{"formula": "triclinic ClHgI2", "sg": "P1", "xc": "rev-vdW-DF2", "formation energy per atom [eV atom⁻¹]": -0.34}
{"formula": "Ti6ReN4", "sg": "I4/mmm", "xc": "GGA-PBEsol", "formation energy per atom [eV atom⁻¹]": -1.52}
{"formula": "galena (PbS)", "sg": "Fm-3m", "xc": "HSE06 hybrid DFT", "formation energy per atom [eV atom⁻¹]": -0.56, "experimental value": "formation enthalpy = -100.4 kJ/mol (298 K)"}
{"formula": "tetragonal BeCu3S4", "sg": "I-42m", "xc": "r2SCAN meta-GGA", "formation energy per atom [eV atom⁻¹]": -0.48}
{"formula": "Sc2NiCu", "sg": "Fm-3m", "xc": "r²SCAN+rVV10", "formation energy per atom [eV atom⁻¹]": -0.36}
{"formula": "orthorhombic B4FeMnNi2", "sg": "Pmm2", "xc": "r2SCAN meta-GGA", "formation energy per atom [eV atom⁻¹]": -0.29}
{"formula": "Ag3CdGa2", "sg": "P-62m", "xc": "r2SCAN meta-GGA", "formation energy per atom [eV atom⁻¹]": 0.01}
{"formula": "La2Sc3S6", "sg": "C2/m", "xc": "r²SCAN+rVV10", "formation energy per atom [eV atom⁻¹]": -2.30}
{"formula": "tetragonal Bi2LiMgSn2Y2", "sg": "P-4m2", "xc": "r2SCAN meta-GGA", "formation energy per atom [eV atom⁻¹]": -0.66}
{"formula": "alpha-KrF2", "sg": "I4/mmm", "xc": "r²SCAN+rVV10", "formation energy per atom [eV atom⁻¹]": -0.15, "experimental value": "KrF2 (solid): formation enthalpy = 20 kJ/mol (298 K)"}
{"formula": "monoclinic Ag2As2O12SiThZn2", "sg": "C2/c", "xc": "r2SCAN meta-GGA", "formation energy per atom [eV atom⁻¹]": -1.91}
{"formula": "rhombohedral CaCu2SSi2SrY", "sg": "R3m", "xc": "r2SCAN meta-GGA", "formation energy per atom [eV atom⁻¹]": -1.04}